When the (In_Ga–B_Ga) defect complex in wurtzite gallium(III) nitride (charge +1, spin 1/2, about C1 symmetry, nucleus: Ga with 4 N at 1.93 to 1.95 Å, 1.93 Å from the atom with the most spin, the lower in isotropic coupling's size of 2 such) is calculated with r2SCAN on HSE06 geometries (remark: the isotropic part lacks core polarization; in a test radical the isotropic part was over 25% off the all-electron value), the ⁶⁹Ga isotropic hyperfine coupling is -101 MHz and the axial hyperfine coupling constant b of ⁶⁹Ga (with A∥ = a + 2b) is -0.45 MHz.